Relaxed structures from a DFT study of the aqueous cleavage of the Si-O bond of SiF3-OSi(OH)3 (a cluster model of SiO2) by HF2⁻; 4 further explicit waters

They can include metastable forms and fragments. Learned potentials proposed many of the starting structures.

The reactants' complex (5 F, 12 H, 8 O and 2 Si atoms, charge -1, singlet), relaxed in B3LYP-D4 in a continuum of water:
27
pbc="F F F"
O 0.278 2.655 1.59
Si -0.429 1.69 0.498
O 0.263 1.828 -0.968
O -2.003 2.082 0.522
O -0.255 0.102 0.926
Si -0.507 -1.291 1.608
F -0.633 -2.515 0.609
F -1.903 -1.279 2.381
F 0.562 -1.659 2.719
F 2.83 2.362 1.852
F 3.612 0.304 1.243
O -3.521 0.403 -0.877
O 0.82 -0.569 -2.019
O -1.818 -1.361 -2.051
O 2.046 -1.541 0.149
H 1.266 2.574 1.702
H 0.5 0.986 -1.441
H -2.614 1.504 -0.015
H 2.651 -0.87 0.55
H -4.02 0.817 -1.597
H -2.9 -0.232 -1.321
H 1.358 -0.658 -2.82
H -0.866 -1.098 -2.053
H 3.224 1.308 1.538
H -1.841 -2.193 -1.553
H 1.34 -0.988 -1.279
H 2.558 -2.362 0.106

The products' complex (5 F, 12 H, 8 O and 2 Si atoms, charge -1, singlet), relaxed in B3LYP-D4 in a continuum of water:
27
pbc="F F F"
O 0.167 3.686 1.65
Si -0.207 2.342 0.789
O -0.319 1.185 1.939
O -1.608 2.624 -0.004
O 0.925 1.964 -0.33
Si -0.254 -2.562 0.637
F 0.683 -3.954 0.488
F -1.139 -2.953 -0.741
F -1.348 -3.315 1.666
F 0.704 -2.013 1.91
F -1.17 -1.078 0.751
O 0.929 -1.679 -0.511
O 2.742 0.064 0.449
O -2.343 0.297 -1.25
O -0.063 -0.431 -2.596
H 0.369 4.501 1.168
H -0.586 0.293 1.626
H -1.966 1.868 -0.531
H 3.617 0.023 0.029
H 1.602 -1.078 -0.094
H 0.463 0.368 -2.756
H -0.928 -0.103 -2.253
H 2.912 0.043 1.405
H -3.248 0.095 -1.533
H -2.128 -0.337 -0.533
H 1.647 1.351 -0.057
H 0.548 -1.202 -1.315

An intermediate (5 F, 12 H, 8 O and 2 Si atoms, charge -1, singlet), relaxed in B3LYP-D4 in a continuum of water:
27
pbc="F F F"
O -2.686 1.618 1.478
Si -1.224 1.206 0.862
O -0.329 0.332 1.921
O -0.497 2.631 0.571
O -1.375 0.341 -0.51
Si -2.226 -0.877 -1.206
F -3.361 -0.573 -2.335
F -3.423 -0.852 -0.005
F -1.896 -2.435 -0.809
F -1.064 -0.996 -2.457
F 2.246 -1.741 -0.175
O 1.869 2.01 -0.628
O 2.489 0.502 1.529
O 1.508 -0.34 -1.925
O 0.059 -2.26 1.386
H -3.376 0.938 1.406
H -0.257 -0.652 1.764
H 0.383 2.57 0.124
H 0.556 -0.508 -2.113
H 1.58 0.585 -1.563
H 2.268 1.56 0.164
H 1.552 0.515 1.821
H 2.559 -0.344 1.042
H 2.526 2.647 -0.947
H 1.891 -1.108 -1
H 0.855 -2.17 0.818
H -0.628 -2.601 0.789

An intermediate (5 F, 12 H, 8 O and 2 Si atoms, charge -1, singlet), relaxed in B3LYP-D4 in a continuum of water:
27
pbc="F F F"
O -2.017 0.376 -1.405
Si -1.681 -0.724 -0.198
O -0.958 -2.024 -0.87
O -3.096 -1.339 0.378
O -0.762 -0.028 0.909
Si -0.545 1.539 1.634
F -0.261 3.067 2.322
F -1.628 2.268 0.502
F -1.814 1.277 2.73
F 0.779 1.879 0.524
F 0.597 0.856 2.728
O 1.784 0.529 -1.363
O 0.031 0.513 -3.213
O 1.788 -1.506 2.204
O 1.749 -1.858 -0.435
H -2.017 1.282 -1.032
H 0.024 -2.062 -0.791
H -3.753 -0.713 0.717
H -0.011 1.342 -3.714
H 1.109 0.55 -2.148
H 1.378 1.067 -0.608
H -0.795 0.487 -2.667
H 1.829 -1.772 0.56
H 2.668 -1.426 2.602
H 1.837 -0.44 -1.03
H 2.421 -2.495 -0.721
H 1.342 -0.646 2.385

An intermediate (5 F, 12 H, 8 O and 2 Si atoms, charge -1, singlet), relaxed in B3LYP-D4 in a continuum of water:
27
pbc="F F F"
O 0.843 -1.975 1.167
Si 1.465 -0.944 0.1
O 2.646 -1.672 -0.752
O 1.993 0.381 0.913
O 0.294 -0.495 -1.009
Si 0.578 0.512 -2.609
F 1.913 1.189 -1.809
F -0.427 1.712 -1.931
F 0.844 1.408 -3.994
F 1.584 -0.76 -3.137
F -0.766 -0.266 -3.24
O -0.318 2.292 0.764
O -2.19 0.637 1.76
O -0.651 -1.125 3.164
O -2.112 -0.975 -0.403
H 0.302 -1.645 1.946
H 2.571 -1.546 -1.719
H 2.448 1.039 0.362
H -1.565 1.337 1.425
H -2.976 1.098 2.089
H -2.22 -1.9 -0.13
H 0.474 1.786 1.024
H -1.246 -0.446 2.758
H -0.374 2.152 -0.205
H -0.142 -0.65 3.838
H -0.7 -0.711 -0.783
H -2.268 -0.434 0.414
